Simulation summary

ordered AgAl₀.₅Ga₀.₅Se₂ (space group I4̄) | r2SCAN | atomic volume: 24.7 Å³/atom
ZnGeBr6, sheet | HSE06@PBE | calculated minimum direct band gap: 2.630 eV
BaSrZr2O6 (space group Amm2) | LDA (remark: doubtful) | hole effective mass m_h* harmonically averaged over directions: 1.290 m₀
W₂MoO₉ (space group Cmmm) | WC (remark: doubtful: it includes the strain energy of another functional's geometry) | E_f: -2.06 eV per atom
MoZrTaSe₆, isolated sheet | PBE | calculated E_g: 0.00 eV
MoWTe4 (space group P-6m2) | LDA (remark: doubtful) | hole effective mass m_h* harmonically averaged over directions: 0.545 m₀
NbMoO5 (space group I4mm), at 5 GPa | PBEsol | density of states within about 0.2 eV of the Fermi energy: 0.268 states/eV per atom
BaPd2P2 (space group P4/mmm), at 1 GPa | PBEsol | density of states within about 0.2 eV of the Fermi energy: 0.326 states/eV per atom
Tl₃CrO₃ (space group I4̄3m) | PBE+U | E_f: -1.05 eV per atom
Na₂Zr₂MnF₁₄ (space group C2/m) | PBE+U | net spin moment: 0.16 μB/atom
MgTaNbO₆ (space group P4̄2₁m), under uniaxial strain of -2.4% in the [001] direction, other dimensions fixed | PBEsol | calculated minimum direct band gap: 2.542 eV
NbMo (space group Cmmm), under 16 GPa | PBE | atomic volume: 15.7 Å³/atom
HfTiO4 (space group P4/nbm), -1.6% biaxial strain in the (001) plane | PBEsol | ε_zz (z normal to the (001) plane): 0.914 %
magnesium germanium nitride (space group R3m) | PBE | VRH shear modulus G: 68.72 GPa | modulus of elasticity (Hill average): 175.0 GPa | c11: 243.7 GPa | c12: 86.39 GPa | c13: 52.74 GPa | c33: 288.6 GPa
NaAgPdH₄ (space group P4₂/mmc) | PBE | atomic volume: 11.8 Å³/atom
FeB-type zirconium monosilicide | LDA | density of states within about 0.2 eV of the Fermi energy: 0.261 states/eV per atom